Formula; Case; Theory; Remark; Result
H-passivated Si(001)-(2×1) with rebonded SB step edges; "reaction SiH4(g) + H* → SiH3* + H2(g) (exchange with a surface group; the molecule's Si atom gives one of its own H atoms to the leaving group, and takes the surface's) at a surface Si atom that is rebonded to a step, surface cell area 4.73 nm²"; ωB97M-V//r2SCAN+rVV10; not checked against measurements; "energy of adsorption before reaction, with negative values for bound states -0.27 eV; reaction energy with both reactants and products at infinite separation -0.08 eV; E_rxn with the gaseous product still adsorbed, relative to the separated reactants -0.15 eV; energy of desorption of the gaseous product 0.07 eV"
amorphous SiO2 with 4.1 OH per nm²; etch step (*O)3SiF + CH2F2(g) → (*O)2SiF2 + *OCH2F (CH2F2 breaking the Si-O back bond), at the Si that starts bonded to F at 1.58, O at 1.60, O at 1.61 and O at 1.63 Å, whose 1.63 Å bond breaks, 1.45 nm² cell; HSE06-D3(BJ)//r2SCAN+rVV10; "not checked against measurements; one patch of a glass that a learned potential made; one site of one small amorphous model; the reference surface relaxed to a lower form; the surface is metastable, as it has a lower form"; "energy change on adsorption of the intact reactant (negative if bound) -0.36 eV; product energy minus the sum of the isolated reactant energies -1.31 eV; E(product) − E(separated reactants) at the best site found -1.43 eV"